Calculated properties

Crystal	Space group	Case	Theory	Result
Pt$_{4}$NiHg	P4/mmm, no. 123	-	DFT (LDA)	elastic stiffness c33 295.7 GPa; elastic stiffness c44 59.90 GPa; largest local magnetic moment (spin contribution) 0.600 μB; orbital moment m$_{orb}$ of the most strongly magnetic element 0.006 μB; Poisson's ratio ν$_{H}$ in the Hill approximation 0.392; longitudinal sound velocity v$_{l}$ (polycrystalline) 4.097 km/s
CaNb$_{2}$In$_{4}$	I4/mmm, no. 139	-	DFT-PBEsol	elastic stiffness c33 161.3 GPa; elastic stiffness c44 57.42 GPa; Poisson's ratio ν$_{H}$ in the Hill approximation 0.267; longitudinal sound velocity v$_{l}$ (polycrystalline) 4.669 km/s; polycrystalline transverse sound velocity 2.633 km/s; θ$_{D}$ from the mean sound velocity 312.8 K
Y$_{2}$Cu$_{4}$Sb$_{5}$	I4/mmm, no. 139	-	DFT-PBEsol	elastic stiffness c33 98.48 GPa; elastic stiffness c44 21.01 GPa; Poisson's ratio ν$_{H}$ in the Hill approximation 0.355; longitudinal sound velocity v$_{l}$ (polycrystalline) 3.948 km/s; polycrystalline transverse sound velocity 1.874 km/s; θ$_{D}$ from the mean sound velocity 228.3 K
Zr8Ru3Pd	P4/mmm	on the lattice of Ti8Ru3Pd	DFT-PBEsol	elastic stiffness c33 372.3 GPa; elastic stiffness c44 121.8 GPa; Poisson's ratio ν$_{H}$ in the Hill approximation 0.351; longitudinal sound velocity v$_{l}$ (polycrystalline) 6.542 km/s; polycrystalline transverse sound velocity 3.131 km/s; θ$_{D}$ from the mean sound velocity 425.5 K
TiW$_{6}$Al	R-3m, no. 166	-	hybrid DFT (HSE06)	elastic stiffness c33 455.6 GPa; elastic stiffness c44 82.55 GPa; Poisson's ratio ν$_{H}$ in the Hill approximation 0.341; longitudinal sound velocity v$_{l}$ (polycrystalline) 5.022 km/s; polycrystalline transverse sound velocity 2.469 km/s; θ$_{D}$ from the mean sound velocity 330.2 K
Sc$_{2}$AgGa$_{2}$	P4/mbm, no. 127	-	HISS	elastic stiffness c33 138.3 GPa; elastic stiffness c44 77.52 GPa; Poisson's ratio ν$_{H}$ in the Hill approximation 0.217; longitudinal sound velocity v$_{l}$ (polycrystalline) 5.395 km/s; polycrystalline transverse sound velocity 3.243 km/s; θ$_{D}$ from the mean sound velocity 400.3 K
MgIr$_{2}$Sn$_{2}$	P-3m1, no. 164	-	hybrid DFT (HSE06)	elastic stiffness c33 310.5 GPa; elastic stiffness c44 57.24 GPa; Poisson's ratio ν$_{H}$ in the Hill approximation 0.316; longitudinal sound velocity v$_{l}$ (polycrystalline) 4.415 km/s; polycrystalline transverse sound velocity 2.291 km/s; θ$_{D}$ from the mean sound velocity 287.9 K
YSc$_{2}$Sb$_{3}$	I4/mmm, no. 139	-	DFT (r2SCAN)	elastic stiffness c33 156.5 GPa; elastic stiffness c44 28.34 GPa; Poisson's ratio ν$_{H}$ in the Hill approximation 0.251; longitudinal sound velocity v$_{l}$ (polycrystalline) 4.648 km/s; polycrystalline transverse sound velocity 2.681 km/s; θ$_{D}$ from the mean sound velocity 295.1 K
In3Ag2Co2Sb3	P3m1	on the lattice of In3Cu2Co2Sb3	DFT (r2SCAN)	elastic stiffness c33 183.4 GPa; elastic stiffness c44 50.59 GPa; Poisson's ratio ν$_{H}$ in the Hill approximation 0.372; longitudinal sound velocity v$_{l}$ (polycrystalline) 4.390 km/s; polycrystalline transverse sound velocity 1.979 km/s; θ$_{D}$ from the mean sound velocity 247.7 K
V$_{3}$Pt$_{5}$	P4/mmm, no. 123	-	DFT-PBEsol	elastic stiffness c33 422.7 GPa; elastic stiffness c44 130.1 GPa; Poisson's ratio ν$_{H}$ in the Hill approximation 0.294; longitudinal sound velocity v$_{l}$ (polycrystalline) 5.134 km/s; polycrystalline transverse sound velocity 2.772 km/s; θ$_{D}$ from the mean sound velocity 381.5 K
Ta$_{8}$Ru$_{3}$Zn	P4/mmm, no. 123	-	DFT (r2SCAN)	elastic stiffness c33 315.1 GPa; elastic stiffness c44 101.8 GPa; Poisson's ratio ν$_{H}$ in the Hill approximation 0.385
Ba$_{2}$SrGaO	P4/mmm, no. 123	-	DFT-PBEsol	elastic stiffness c33 71.11 GPa; elastic stiffness c44 23.96 GPa; Poisson's ratio ν$_{H}$ in the Hill approximation 0.257; longitudinal sound velocity v$_{l}$ (polycrystalline) 3.653 km/s; polycrystalline transverse sound velocity 2.089 km/s; θ$_{D}$ from the mean sound velocity 224.6 K
CdZn$_{3}$Te$_{4}$	I-42m, no. 121	-	DFT (r2SCAN)	elastic stiffness c33 65.99 GPa; elastic stiffness c44 29.82 GPa; Poisson's ratio ν$_{H}$ in the Hill approximation 0.297; longitudinal sound velocity v$_{l}$ (polycrystalline) 3.677 km/s; polycrystalline transverse sound velocity 1.975 km/s; θ$_{D}$ from the mean sound velocity 211.6 K
Ba$_{4}$Sn	I4/m, no. 87	-	hybrid DFT (HSE06)	elastic stiffness c33 34.17 GPa; elastic stiffness c44 9.68 GPa; Poisson's ratio ν$_{H}$ in the Hill approximation 0.257; longitudinal sound velocity v$_{l}$ (polycrystalline) 2.249 km/s; polycrystalline transverse sound velocity 1.287 km/s; θ$_{D}$ from the mean sound velocity 111.9 K
RuIr$_{2}$Si$_{2}$	P-3m1, no. 164	-	DFT-PBEsol	elastic stiffness c33 322.1 GPa; elastic stiffness c44 127.9 GPa; Poisson's ratio ν$_{H}$ in the Hill approximation 0.314; longitudinal sound velocity v$_{l}$ (polycrystalline) 5.561 km/s; polycrystalline transverse sound velocity 2.896 km/s; θ$_{D}$ from the mean sound velocity 401.4 K
tetragonal Ba₂RuHgN	P4/mmm	-	hybrid DFT (HSE06)	elastic stiffness c33 275.5 GPa; elastic stiffness c44 21.43 GPa; Poisson's ratio ν$_{H}$ in the Hill approximation 0.285; longitudinal sound velocity v$_{l}$ (polycrystalline) 3.627 km/s; polycrystalline transverse sound velocity 1.989 km/s; θ$_{D}$ from the mean sound velocity 223.5 K